Simulation summary

Formula & System & Theory & Share of the named motion in the band [%] \\
\hline
α-cristobalite SiO2(101) with 4.9 single silanols per nm² & band of the rock of CH3 bonded to Si (the highest in wavenumber of 3 such; 3 modes per cell) at the reacting site before the step O-SiMe3* + ZnEt2 → O-ZnEt* + SiMe3Et (earlier: SiMe3(NMe2) binds at O-H and loses NMe2 as HNMe2), 1.6 nm² cell & r2SCAN+rVV10 & 69 \\